{"formula": "SnZrTi₂O₈", "sg": "P-4m2", "xc": "DFT (PBE)", "remark": "doubtful: it includes the strain energy of another functional's geometry", "heat of formation [eV atom⁻¹]": -2.63}